Calculated properties

[HSEsol] BiInAu2 (P4/mmm), -2.25% uniaxial strain along [100]: calculated electronic band gap = 0.00 eV
[PBEsol+DMFT] HgNbI4 (C2/m): long-time d-shell moment in the paramagnet (maximum over sites) = 0.566 μB, instantaneous d-shell moment (maximum over sites) = 1.841 μB, m*/m_band = 1.410
[r²SCAN] LaAcBa2O4I2 (Pm), Amm2 order with 71% unlike pairs: mean atomic volume = 27.1 Å³/atom
[PBEsol+DMFT] Ga2NiP3 (Cm): long-time d-shell moment in the paramagnet (maximum over sites) = 0.127 μB, instantaneous d-shell moment (maximum over sites) = 1.063 μB, m*/m_band = 1.166